| Formula | Case | Method | Remark | Result |
|---|---|---|---|---|
| surface reaction CH2C(O)CHC(CH)O* + O* ⟶ CH2C(O)CHC(C)O* + OH* on the Mo(111) slab | - | harmonic transition-state theory on RPBE//rev-vdW-DF2 | - | log10 of the forward rate constant in s⁻¹ (200 °C, per site at unit coverages) 2.4; log10 of the forward rate constant in s⁻¹ (300 °C, per site at unit coverages) 4.3; log10 of the forward rate constant in s⁻¹ (400 °C, per site at unit coverages) 5.6; log10 of the backward rate constant in s⁻¹ (300 °C, per site at unit coverages) 2.7 |
| H transfer from adsorbed EtCpH to the Rh(211) surface to form adsorbed EtCp | EtCpH: 1-ethylcyclopentadiene | harmonic transition-state theory on rev-vdW-DF2 | this method missed its lab check on barriers | log10 of the forward rate constant in s⁻¹ (200 °C) 8.4; log10 of the forward rate constant in s⁻¹ (300 °C) 9.2; log10 of the forward rate constant in s⁻¹ (400 °C) 9.8; log10 of the backward rate constant in s⁻¹ (300 °C, per site at unit coverages) 5.2; log10 of the reaction probability per collision from the gas (300 °C) 0.0 |
| AlH2(acac)* → AlH2* + acac* on Ru(0001) | acac: acetylacetonate | harmonic transition-state theory on r2SCAN+rVV10//rev-vdW-DF2 | the same calculation in rev-vdW-DF2 missed its lab check on barriers | log10 of the forward rate constant in s⁻¹ (200 °C) -5.8; log10 of the forward rate constant in s⁻¹ (300 °C) -2.6; log10 of the forward rate constant in s⁻¹ (400 °C) -0.4; log10 of the backward rate constant in s⁻¹ (300 °C, per site at unit coverages) 7.8; log10 of the reaction probability per collision from the gas (300 °C) 0.0 |
| the reaction CCHCHC* → CHCHC* + C* on Al-terminated γ-TiAl(110) | - | harmonic transition-state theory on RPBE//rev-vdW-DF2 | - | log10 of the forward rate constant in s⁻¹ (200 °C) -3.1; log10 of the forward rate constant in s⁻¹ (300 °C) -0.4; log10 of the forward rate constant in s⁻¹ (400 °C) 1.6; log10 of the backward rate constant in s⁻¹ (300 °C, per site at unit coverages) 5.1 |
| reaction Ti(CH2)(CH3)Cp2* → Ti(CH3)Cp2* + CH2* on Al-terminated Al3Ti(110) | - | harmonic transition-state theory on r2SCAN+rVV10//rev-vdW-DF2 | the same calculation in rev-vdW-DF2 missed its lab check on barriers; may include the slab's own magnetism; no saddle was found on the path | log10 of the forward rate constant in s⁻¹ (200 °C) 9.9; log10 of the forward rate constant in s⁻¹ (300 °C) 10.9; log10 of the forward rate constant in s⁻¹ (400 °C) 11.6; log10 of the backward rate constant in s⁻¹ (300 °C, per site at unit coverages) 11.5 |
| loss of one Cl atom from adsorbed SiH2Cl to the surface, forming SiH2* and Cl*, on Si-terminated CoSi2(111) | - | harmonic transition-state theory on r2SCAN+rVV10//rev-vdW-DF2 | the same calculation in rev-vdW-DF2 missed its lab check on barriers | log10 of the forward rate constant in s⁻¹ (200 °C) 10.4; log10 of the forward rate constant in s⁻¹ (300 °C) 10.8; log10 of the forward rate constant in s⁻¹ (400 °C) 11.0; log10 of the backward rate constant in s⁻¹ (300 °C, per site at unit coverages) 9.2 |
| surface reaction NH2* + O* ⟶ NH* + OH* on the Cu(111) slab | - | harmonic transition-state theory on optB88-vdW//rev-vdW-DF2 | the same calculation in rev-vdW-DF2 missed its lab check on barriers | log10 of the forward rate constant in s⁻¹ (200 °C, per site at unit coverages) 6.1; log10 of the forward rate constant in s⁻¹ (300 °C, per site at unit coverages) 7.3; log10 of the forward rate constant in s⁻¹ (400 °C, per site at unit coverages) 8.2; log10 of the backward rate constant in s⁻¹ (300 °C, per site at unit coverages) 5.8 |
| reaction Al(C2H5)(acac)* → Al(C2H5)* + acac* on Al-terminated θ-CuAl2(001) | acac: acetylacetonate | harmonic transition-state theory on r2SCAN+rVV10//rev-vdW-DF2 | the same calculation in rev-vdW-DF2 missed its lab check on barriers; DFT didn't follow the whole path | log10 of the forward rate constant in s⁻¹ (200 °C) 2.1; log10 of the forward rate constant in s⁻¹ (300 °C) 3.9; log10 of the forward rate constant in s⁻¹ (400 °C) 5.2 |
| decomposition of chemisorbed or physisorbed CH2CH to surface-bound C2H2 and H on Al/Ni-terminated NiAl(110) | - | harmonic transition-state theory on r2SCAN+rVV10//rev-vdW-DF2 | the same calculation in rev-vdW-DF2 missed its lab check on barriers | log10 of the forward rate constant in s⁻¹ (200 °C) 8.6; log10 of the forward rate constant in s⁻¹ (300 °C) 9.4; log10 of the forward rate constant in s⁻¹ (400 °C) 9.9; log10 of the backward rate constant in s⁻¹ (300 °C, per site at unit coverages) 4.5 |
| *Mo(NH)(PF3)3 → *Mo(PF3)3 + *NH on β-Mo2N(001) (Mo/N-terminated) | - | harmonic transition-state theory on r2SCAN+rVV10//rev-vdW-DF2 | the same calculation in rev-vdW-DF2 missed its lab check on barriers | log10 of the forward rate constant in s⁻¹ (200 °C) 7.2; log10 of the forward rate constant in s⁻¹ (300 °C) 8.3; log10 of the forward rate constant in s⁻¹ (400 °C) 9.1; log10 of the backward rate constant in s⁻¹ (300 °C, per site at unit coverages) 8.7 |
| fragmentation of adsorbed CCHCHCHCC into CHCHCHC and C2 adspecies on Si-terminated t-WSi2(112) | - | harmonic transition-state theory on rev-vdW-DF2 | this method missed its lab check on barriers | log10 of the forward rate constant in s⁻¹ (200 °C) -5.2; log10 of the forward rate constant in s⁻¹ (300 °C) -2.0; log10 of the forward rate constant in s⁻¹ (400 °C) 0.3; log10 of the backward rate constant in s⁻¹ (300 °C, per site at unit coverages) 4.5 |
| surface reaction CH3CH(CH3)NCHCNC(CH3)CH3* + O* ⟶ CH3CH(CH3)NCHCNC(CH2)CH3* + OH* on the Ni(111) slab | - | harmonic transition-state theory on r2SCAN+rVV10//rev-vdW-DF2 | the same calculation in rev-vdW-DF2 missed its lab check on barriers; its magnetic state may differ from rev-vdW-DF2's | log10 of the forward rate constant in s⁻¹ (200 °C, per site at unit coverages) 5.5; log10 of the forward rate constant in s⁻¹ (300 °C, per site at unit coverages) 6.6; log10 of the forward rate constant in s⁻¹ (400 °C, per site at unit coverages) 7.5; log10 of the backward rate constant in s⁻¹ (300 °C, per site at unit coverages) 7.2 |